DFT results

SiMe3(NHSiMe3) adsorbed on β-Si3N4(0001) with 6.0 NH2 and 6.0 NH per nm², non-dissociative adsorption, θ = 0.67 nm⁻²
functional: r²SCAN+rVV10
net Bader charge of the adsorbate: -0.02 e
vacuum energy level shift on adsorption: 0.20 eV

polar Pca2₁ HfO2 with cation-site Gd and anion-site F fractions of 3.12% and 1.56% respectively, σ = 0, Hf31GdO63F SQS (one configuration), homogeneous P reversal through P4_2/nmc
functional: DFT-LDA
remark: the same calculation in r2SCAN+rVV10 missed its lab check; real films switch at far lower fields
Ec (intrinsic, max. path slope, forward): 17.6 MV/cm
theoretical intrinsic coercivity from the steepest slope of the polarization-reversal path, backward: 17.7 MV/cm

Sn on O's site in free-standing monolayer SnO
functional: r²SCAN+rVV10 with spin–orbit coupling
remark: the same atoms are lower as another defect; an unsure charge correction; such values missed their lab check
(+1/+2) CTL above the VBM: -0.05 eV
(+1/+2) CTL below the CBM: 3.46 eV
position of the +2/+1 defect transition level relative to E_vac: -5.91 eV

α-cristobalite SiO2(101) surface with 4.9 single silanol groups per nm², Cl atom (in CH3Cl3Ta; bonded to Ta; accepting an H bond from O; one of 3 alike) of the adsorbed product of the step O-TaCl4* + AlMe3 → O-TaMeCl3* + AlMe2Cl (earlier: TaCl5 binds at O-H and loses Cl as HCl), adsorbed at an areal density of 0.61/nm²
functional: r²SCAN ΔSCF on r²SCAN+rVV10 geometries
remark: its lab check passed, but had no case like this; the product may have lower forms
Cl 2p3/2 BE (vs. E_vac of the adsorbate-free surface, one-point calibration to experiment): 204.97 eV

3C-silicon carbide, point defect Hf_C, neutral, off-site Hf, vacancy–interstitial-like, defect concentration 1×10²⁰ cm⁻³
functional: PBEsol (partly with r²SCAN force constants) + T-matrix and Boltzmann transport
remark: the same calculation in r2SCAN missed its lab check; from a small supercell, whose images affect the defect strongly
average rate of phonon scattering by defects at 2 THz from bond-stiffness changes alone: 0.66 ns⁻¹
average rate of phonon scattering by defects at 3 THz from bond-stiffness changes alone: 5.7 ns⁻¹
average rate of phonon scattering by defects at 4 THz from bond-stiffness changes alone: 110 ns⁻¹
average rate of phonon scattering by defects at 6 THz from bond-stiffness changes alone: 160 ns⁻¹
average rate of phonon scattering by defects at 8 THz from bond-stiffness changes alone: 170 ns⁻¹
average rate of phonon scattering by defects at 12 THz from bond-stiffness changes alone: 150 ns⁻¹

a-InGaZnO4 (6.9 OH/nm²), surface O atom (bonded to 2 H and In; donating an H bond to Cl, donating an H bond to O; 0.2 Å above the adsorbate-free surface's top heavy atom) beside intact adsorbed BCl3, adsorbed at an areal density of 0.86/nm²
functional: r²SCAN ΔSCF on r²SCAN+rVV10 geometries
remark: its lab check passed, but had no case like this; one small patch, and a learned potential made the glass; the surface is metastable, as it has a lower form; a bond of the surface opens
O 1s BE (vs. E_vac of the adsorbate-free surface, one-point calibration to experiment): 538.51 eV
O 1s CLS relative to the substrate component: 3.97 eV
O 1s BE shift from the substrate line (initial-state part only): 2.11 eV
final-state contribution to the O 1s core-level shift relative to the substrate peak: 1.86 eV

bare Co(0001), reaction [C6H5N]H* + MoO2Cl2 → [C6H5N]MoOCl2(OH)* at a full inhibitor layer of aniline (bound by aniline → C6H6N* + ½ H2; 2.0 per nm²), less one molecule per cell,, 1.47 nm² cell, gas at 10 Pa
functional: transition-state theory on optB88-vdW//r²SCAN+rVV10
remark: not checked against measurements; a higher saddle may lie on the way; an upper limit; with estimated vibrations
log10 of the reaction probability at 400 °C: 0.0

hcp Ru (11-21)[1-100] symmetric tilt grain boundary containing P, substitutional at a Ru site 0.7 Å from the GB plane, one solute per 0.84 nm²
functional: r2SCAN meta-GGA
remark: this method missed its lab check
energy of the segregated solute minus that of the solute on a substitutional site in bulk Ru: -1.17 eV

Ruddlesden-Popper Sr2TiO4 with 1 Sr replaced by Ca per 4 formula units, stress-free, space group Cm, the ideal Ruddlesden-Popper cell's axes a ≤ b, single domain at 0 K and fixed strain
functional: DFT-LDA
remark: the same calculation in r2SCAN+rVV10 missed its lab check; the cell is polar, so this may be a frozen ferroelectric's response
large-signal permittivity along a over ±1 MV/cm: 64.1
a-axis polarisation induced by a field of 1 MV/cm: 5.58 μC/cm2
energy-storage density W at E = 1 MV/cm (E ∥ a): 2.74 J/cm³

Hf0.5Zr0.5O2 (polar orthorhombic Pca2₁) doped with La on 6.25% of the cation sublattice and charge-balanced by vacancies on 1.56% of O sites, (001) film, +2% epitaxial strain, one Hf15Zr15La2O63 SQS supercell
functional: r2SCAN meta-GGA
remark: not checked against measurements
tr(ε^S)/3 (static, relative): 27.7
through-thickness static dielectric constant at fixed strain: 29.2
mean high-frequency relative permittivity: 4.80
static relative permittivity εr along the long axis a at constant strain: 22.8
static dielectric constant along b at fixed strain: 31.2
polar-axis (c) static dielectric constant, strain-clamped: 29.2

CH3C(O)NCH2 + O → CH3C(O)NCH + OH reaction with all species adsorbed on Cu(111)
functional: r²SCAN+rVV10//rev-vdW-DF2
remark: not checked against measurements
reaction energy with each species adsorbed separately: 0.16 eV

amorphous Al2O3 with 7.2 OH per nm², reaction O-H* + AlMe2(OiPr) → O-AlMe2* + iPrOH (AlMe2(OiPr) = isopropoxodimethylaluminium) at a full inhibitor layer of aniline (bound by aniline + OH* → C6H6N* + H2O; 4.5 per nm²), less one molecule per cell,, 1.11 nm² cell, gas at 10 Pa
functional: transition-state theory on rev-vdW-DF2//r²SCAN+rVV10
remark: not checked against measurements; an unconfirmed saddle; one patch of a glass that a learned potential made; the slab has a lower form; with estimated vibrations
log10 k_fwd (k_fwd in s⁻¹, adsorbed reactant) at 250 °C: 5.0